| Crystal | Symmetry | Theory | Formation energy per atom [eV per atom] |
|---|---|---|---|
| Sc<sub>4</sub>MgHfOs<sub>4</sub> | P4/m | DFT-r2SCAN | -0.23 |
| ScPt<sub>3</sub>B | Pma2 | DFT-r2SCAN | -0.90 |
| dihafnium nitride (Hf<sub>2</sub>N) | R-3m | rev-vdW-DF2 | -1.26 |
| PrPa<sub>2</sub>Ni<sub>3</sub> | Cmcm | DFT-r2SCAN | -0.26 |